## TaPd3 in Pmmn
DFT-PBEsol results
lowest optical phonon at the zone centre (negative if imaginary): 99.22 cm⁻¹

## molybdenum palladium germanide (MoPdGe) in No. 189
MACE-MPA-0 (machine-learned potential) results
remark: doubtful: it relaxed to a cell whose proportions differ from the given one's by over 8%
elastic constant C44: 114.8 GPa
Poisson's ratio (Hill average): 0.354
longitudinal speed of sound in a polycrystal: 5.309 km/s
transverse speed of sound in a polycrystal: 2.527 km/s
elastic Debye temperature: 343.6 K

## CsLi2ScBr6 in R-3
DFT-HSE06 results
calculated smallest direct gap: 4.789 eV

## HgGaBr4 in P-1, at 6 GPa
rVV10 results
volume: 25.7 Å³/atom

## SbNSe in No. 14
HSE06+D3(BJ) results
remark: doubtful: the cell isn't fully relaxed
calculated band gap: 1.63 eV

## Zr-Ti-Au compound Zr2TiAu in No. 123
PBEsol+DMFT results
largest lasting moment of a d shell in the paramagnet: 0.084 μB
largest instantaneous moment of a d shell: 1.641 μB
mass enhancement of the quasiparticles: 1.048

## Sr-Ga-Al compound SrGa3Al4 in No. 123
DFT (LDA) results
volume: 19.6 Å³/atom

## Ta-V-Fe-Ga compound TaVFe4Ga2 in No. 139
DFT-r2SCAN results
lowest optical phonon at the zone centre (negative if imaginary): 128.1 cm⁻¹